## InGaZnO4 in a low-density amorphous state at 5.53 g/cm³, O atom (neighbours Ga at 1.83 Å (which has 4 O), Zn at 1.98 Å (4 O), In at 2.16 Å (5 O), Zn at 2.49 Å (5 O)), defect-free, quenched sample 6, 1 eV broadening, energy scale calibrated to ZnO's measured peak
r2SCAN with half a core hole results
remark: such values missed their lab check; a learned potential made the glass
onset energy of the oxygen K-edge NEXAFS spectrum at the 0.25 Mb level: 532.08 eV
intensity-weighted mean energy of the O K-edge absorption (528–548 eV): 538.77 eV
photon energy of the 1st of 2 absorption maxima at the oxygen K edge: 535.4 eV
O K-edge absorption peak energy (2nd of 2 peaks): 537.7 eV